At the transition-state theory on r2SCAN+rVV10 level, the reaction Ru(EtCp)2 → C14H17Ru* + H* (by C-H scission; Ru(EtCp)2 = bis(ethylcyclopentadienyl)ruthenium) at a full inhibitor layer of benzotriazole (bound by benzotriazole → C6H5N3*; 1.9 per nm²), less one molecule per cell, on clean Ru(0001) (1.57 nm² periodic slab, gas held at 10 Pa) (remark: not checked against measurements; with estimated vibrations) shows an Arrhenius activation energy for reaction from the adsorbed state (250 °C) of 0.09 eV, a log10(A / s⁻¹) for the reaction from the adsorbed state at 250 °C of 13.1, a decadic logarithm of the rate coefficient in s⁻¹ for reaction out of the adsorbed state at 250 °C of 12.2, a log10(k_−1/s⁻¹) for the reverse step at 250 °C of 6.2 and a log10 of the reaction probability at 250 °C of 0.0.
At the RPBE on rescaled r2SCAN geometries level, a free-standing 0.61 nm thick (100) film of Al3Sc (Pm-3m) (3 atomic layers, both faces Al-terminated, with 6 O atoms/nm² adsorbed in an ordered layer on the top face, 300 K, current along [010]) (remark: not checked against measurements) shows a ballistic conductance per unit width of 4.60 G₀/nm, a Sharvin conductance per unit cross section G_Sh/A of 0.574 ×10¹⁵ S/m², a (G_bal/A)/(G_bal/A)_bulk of 1.00, a (σ/τ)/(σ/τ)_bulk at equal constant τ of 0.741 and a ballistic conductance normalized to the clean-film value in the same crystallographic direction of 0.813.
According to transition-state theory on r2SCAN+rVV10, the reaction O-H* + MoCl5 → O-MoCl4* + HCl at a full inhibitor layer of trimethoxy(propyl)silane (bound by Si(nPr)(OMe)3 + H* → SiC5H13O2* + CH4O; 1.8 per nm²), less one molecule per cell, on TiN(111), with a full layer of O in the places of the next N, and H on one O in three (1.62 nm² cell, gas at 10 Pa) (remark: not checked against measurements; each molecule is taken to wait as the bound ion; with estimated vibrations) has a log10(k_−1/s⁻¹) for the reverse step at 400 °C of 12.6, an E_a for desorption of the gaseous product (Arrhenius, 400 °C) of 0.82 eV, a log10(A_des / s⁻¹) for the gaseous product at 400 °C of 14.6, a lg(k_des/s⁻¹) for gaseous product desorption, T = 400 °C of 8.5 and a log10 of the reaction probability at 400 °C of 0.0.
According to r2SCAN on r2SCAN+rVV10 geometries, a W atom (in Cl4W; bonded to 4 Cl, and to 2 Ru and 2 Al of the surface) of reacted WCl6 (split into Cl4W (on Al and Ru) and 2 × Cl (on Al and Ru)) on clean RuAl(110) (coverage 1.00 × 10¹⁴ cm⁻²) (remark: other products may be lower) has a net Bader charge of the tungsten atom in the ground state of 1.52 e, a Bader charge on W in the core-hole state, including the charge of the hole of 1.05 e and a ΔN_Bader of the adsorbate (core-hole state minus ground state, overestimates charge transfer) of 1.29.